[PBEsol on HSE06 geometries] rutile germania [P4_2/mnm, tetragonal], point defect Va_Ge, charge -2, spin 1, about Ci symmetry, nucleus: Ge with 6 O at 1.87 to 1.94 Å, 3.27 Å from the atom with the most spin, mean of 2 alike: quadrupole coupling eQVzz/h of ⁷³Ge = 15.9 MHz, net spin on the atom (in its Voronoi cell) = -0.001 electrons
[DD-PBE0 on HSE06 geometries] α-quartz SiO2 [P3221], As on Si's site next to Ge on Si's site, charge 0, spin 1/2, about C1 symmetry, nucleus: Ge with 4 O at 1.71 to 1.75 Å, part of the defect, 3.0 Å from the atom with the most spin (remark: this charge is never the stable one): quadrupole coupling eQVzz/h of ⁷³Ge = -11.9 MHz, net spin on the atom (in its Voronoi cell) = -0.004 electrons